ωB97X-D3(BJ) predicts that gaseous SrI (name: strontium monoiodide) (remark: the neutral has a lower form) has a Sr Hirshfeld charge of 0.42 e, an I Hirshfeld charge of -0.42 e, a Hirshfeld spin population on the Sr atom of 0.96 and a Hirshfeld spin population on the I atom of 0.04.
LAK ΔSCF on r²SCAN geometries gives an In atom (with a share of the trapped electrons; neighbours O at 2.08, 2.16, 2.24 and 2.35 Å; nearest metal Ga at 2.70 Å; 2.13 Å from the defect) at an O vacancy holding one H (charge -1; as H on metal; the missing O was bonded to 3 Ga; nearest metals Ga at 1.4 Å, In at 2.1 Å, Zn at 2.4 Å, Ga at 3.3 Å and Ga at 3.4 Å) in amorphous multicomponent oxide with In, Ga and Zn cations in a mole ratio of 1:3:2 (remark: not checked against measurements; a learned potential made the glass; metals trap two of the electrons, and in HSE06 such forms are almost never as stable as charge +1; without the cell's charged background, about 0.2 eV higher per unit of positive charge) an In 3d BE shift vs. mean In BE of the defect-free film of -0.22 eV.
DFT-r2SCAN predicts that the face-centred cubic Ir(001) / O / face-centred cubic Ir(001) stack with O at 6.8 × 10¹⁴ cm⁻² (listed from the bottom up, close-packed rows parallel) (remark: an idealized interface) has a q_Bader(O), interlayer average of -0.83 e and a minimum O-Ir distance of 1.95 Å.
transition-state theory on HSE06-D3(BJ)//r²SCAN+rVV10 predicts that the reaction O-H* + MoO2Cl2 → O-MoO2Cl* + HCl at a full inhibitor layer of trimethoxy(propyl)silane (bound by Si(nPr)(OMe)3 + H* → SiC5H13O2* + CH4O; 2.3 per nm²), less one molecule per cell, on hydroxylated monoclinic ZrO2 (-111) surface with a bridging OH density of 4.5 nm⁻² (1.33 nm² cell, gas at 10 Pa) (remark: not checked against measurements; an unconfirmed saddle; with estimated vibrations) has an activation energy for reaction out of the adsorbed state from the Arrhenius equation at 400 °C of 0.65 eV, a log k (base 10, k in s⁻¹) for the surface reaction from the adsorbed state at 400 °C of 8.4, a log10 of the reverse rate constant in s⁻¹ at 400 °C of 8.4 and a lg of the reactive collision probability at the surface at 400 °C of 0.0.
DFT-HSE06 predicts that a C dopant on an O site in bixbyite diindium trioxide (charge +4, C relaxed off the site, like an interstitial beside a vacancy) (remark: rough, as an atom is too loosely held to be harmonic) has an on-site force constant of C along the softest direction of 8.7 eV/Å², an on-site IFC of C (intermediate axis) of 50.5 eV/Å² and a maximum principal value of the onsite force-constant tensor Φ_ii of the carbon atom of 60.9 eV/Å².
RPBE on r²SCAN geometries predicts that Cu migration by the interstitial mechanism in Ta2C (P-3m1) (remark: not checked against measurements) has an activation energy for migration within the (001) plane of 3.15 eV, an upper bound on the migration barrier for three-dimensional diffusion of 4.24 eV and a dissolution energy of Cu at the rate-limiting saddle point (reference: bulk copper) of 7.34 eV.
PBEsol + defect scattering theory predicts that a Mg dopant on a Ru site in Ru2Al3 (No. 139) (remark: not checked against measurements) has an average residual resistivity per at.% over crystal directions, dilute limit of 31.3 μΩ cm per at.%.
DFT-PBEsol gives a single Mo adatom at an Ni-substituted close-packed step of Mo(110), with every second edge atom replaced by Ni (remark: the same calculation in r2SCAN+rVV10 missed its lab check on metal adatoms; the added element's arrangement is assumed; one such structure, met by chance) a ΔE_ads relative to the free atom, after incorporation into or rearrangement of the surface of -6.971 eV.